{"compound": "orthorhombic Sb2V2P3Cl3", "space_group": "Pmm2", "system": "at a pressure of 1 GPa", "method": "PBEsol", "largest Sb–ligand distance in the first coordination shell [angstrom]": 2.689, "volumetric strain [%]": -2.470}
{"compound": "orthorhombic Sb2WO6", "space_group": "Aea2", "system": "under biaxial strain of +1% in the (010) plane", "method": "PBEsol", "largest Sb–ligand distance in the first coordination shell [angstrom]": 2.351, "lattice strain perpendicular to the (010) planes [%]": -1.510}